DFT results

compound, system, functional, remark, harmonic wavenumber [cm-1]
OH-terminated α-cristobalite SiO₂(101) with 4.9 single Si-OH groups per nm², "band of the symmetric Mo-Cl stretch of Cl bonded to Mo (one mode per cell) at the reacting site before the step O-MoCl4* + AlEt3 → O-MoEtCl3* + AlEt2Cl (earlier: MoCl5 binds at O-H and loses Cl as HCl), 1.6 nm² surface cell", rev-vdW-DF2, such values missed their lab check in r2SCAN+rVV10, 392